First-principles data

r2SCAN+D3 predicts that amorphous Ge23.5Sb8Se68.5 (remark: a learned potential made the glass) has a formation energy of -0.177 eV atom⁻¹.
r2SCAN+D3 predicts that amorphous Ge22Si9Te69 (remark: a learned potential made the glass) has a formation energy of 0.0438 eV atom⁻¹.
r2SCAN+D3 gives amorphous As15Se85 (remark: a learned potential made the glass) a formation energy of 0.0569 eV atom⁻¹.
r²SCAN gives amorphous 66.7SiO2–28Ta2O5–5.3Al2O3 (mol%) (remark: a learned potential made the glass) a formation energy of -2.946 eV atom⁻¹.
r2SCAN+D3 gives amorphous As27Ge18Si13Se34.9Te7.1 (remark: a learned potential made the glass) a formation energy of -0.0943 eV atom⁻¹.
r2SCAN+D3 gives amorphous Ge38Si19Se43 (remark: a learned potential made the glass) a formation energy of -0.102 eV atom⁻¹.
r2SCAN+D3 predicts that amorphous Ge39Si10S31.6Se19.4 (remark: a learned potential made the glass) has a formation energy of -0.236 eV atom⁻¹.
r2SCAN+D3 predicts that amorphous As39Sb20Se41 (remark: a learned potential made the glass) has a formation energy of -0.0274 eV atom⁻¹.
r²SCAN gives amorphous Al0.5Si0.38La0.12O1.426N0.176 (remark: a learned potential made the glass) a formation energy of -2.897 eV atom⁻¹.
r2SCAN+D3 predicts that amorphous As27Ge21Si6Te46 (remark: a learned potential made the glass) has a formation energy of 0.0624 eV atom⁻¹.
r2SCAN+D3 predicts that amorphous Ge29Sb12Te34.2Se24.8 (remark: a learned potential made the glass) has a formation energy of -0.0479 eV atom⁻¹.
r²SCAN gives amorphous 36Ta2O5–35Al2O3–29La2O3 (mol%) (remark: a learned potential made the glass) a formation energy of -3.265 eV atom⁻¹.
r2SCAN+D3 predicts that amorphous As48Se52 (remark: a learned potential made the glass) has a formation energy of -0.0143 eV atom⁻¹.
r2SCAN+D3 gives amorphous As40Te60 (remark: a learned potential made the glass) a formation energy of 0.112 eV atom⁻¹.
r²SCAN predicts that amorphous 27.9Al2O3–52.9SiO2–19.1La2O3 (mol%) (remark: a learned potential made the glass) has a formation energy of -3.227 eV atom⁻¹.
r²SCAN predicts that amorphous Si87Al13 oxynitride with 23% N (remark: a learned potential made the glass) has a formation energy of -2.41 eV atom⁻¹.
r²SCAN gives amorphous 86.4SiO2–13.6La2O3 (mol%) (remark: a learned potential made the glass) a formation energy of -3.109 eV atom⁻¹.
r²SCAN gives amorphous Si0.64Al0.3Ti0.06O1.662N0.125 (remark: a learned potential made the glass) a formation energy of -2.804 eV atom⁻¹.
r²SCAN predicts that amorphous 63.5SiO2–36.5MgO (mol%) (remark: a learned potential made the glass) has a formation energy of -2.915 eV atom⁻¹.
r2SCAN+D3 predicts that amorphous As27Sb18Si13Te34.4Se7.6 (remark: a learned potential made the glass) has a formation energy of 0.0165 eV atom⁻¹.
r²SCAN gives amorphous Al0.56Si0.44O1.008N0.474 (remark: a learned potential made the glass) a formation energy of -2.359 eV atom⁻¹.
r2SCAN+D3 gives amorphous As40S60 (remark: a learned potential made the glass) a formation energy of -0.0598 eV atom⁻¹.
r2SCAN+D3 gives amorphous As27Ge18Se46.8Te8.2 (remark: a learned potential made the glass) a formation energy of -0.0643 eV atom⁻¹.
r²SCAN predicts that amorphous 85.1SiO2–14.9Y2O3 (mol%) (remark: a learned potential made the glass) has a formation energy of -3.118 eV atom⁻¹.
r2SCAN+D3 predicts that amorphous As22Ge15Se63 (remark: a learned potential made the glass) has a formation energy of -0.108 eV atom⁻¹.
r2SCAN+D3 predicts that amorphous Sb23Ge18As13Te37.7Se8.3 (remark: a learned potential made the glass) has a formation energy of 0.0143 eV atom⁻¹.
r2SCAN+D3 gives amorphous Ge23As19Te58 (remark: a learned potential made the glass) a formation energy of 0.0748 eV atom⁻¹.
r²SCAN predicts that amorphous Si0.76Y0.16Ti0.08O1.469N0.301 (remark: a learned potential made the glass) has a formation energy of -2.687 eV atom⁻¹.
r2SCAN+D3 gives amorphous Si20Se60Te20 (remark: a learned potential made the glass) a formation energy of -0.202 eV atom⁻¹.
r²SCAN gives amorphous SiO1.581N0.279 (remark: a learned potential made the glass) a formation energy of -2.555 eV atom⁻¹.
r2SCAN+D3 predicts that amorphous Ge33Se56.3Te10.7 (remark: a learned potential made the glass) has a formation energy of -0.148 eV atom⁻¹.
r²SCAN gives amorphous 33.3Al2O3–34.7MgO–32SiO2 (mol%) (remark: a learned potential made the glass) a formation energy of -3.018 eV atom⁻¹.